First-principles data

We ran DFT-r2SCAN on MgB2SeS3 (Cm, #8) (+0.75% (100) biaxial strain) and found that its softest optical mode frequency at q = 0 (negative if unstable) is 86.84 cm⁻¹.